We ran SG4 on Ag2AuSn in No. 63 and found that its D(E) averaged from about 0.4 eV below to about 0.4 eV above EF is 0.325 states/eV per atom. We ran rMS-RPBEl on Cd substituting for Mg in Ca2MgPt4Al3 in P-4m2 (1 in 4) and found that its D(E) averaged from about 0.4 eV below to about 0.4 eV above EF is 0.423 states/eV per atom. We ran DFT-r2SCAN on the Ir_Cr defect in A15 Cr3Si (1 of 24 replaced) and found that its D(E) averaged from about 0.4 eV below to about 0.4 eV above EF is 0.700 states/eV per atom. We ran DFT (LDA) on the Ni_Cu (q = 0) defect in Ni3CuAl4 in No. 47 (supercell size: 32 atoms) and found that its D(E) averaged from about 0.4 eV below to about 0.4 eV above EF is 0.358 states/eV per atom.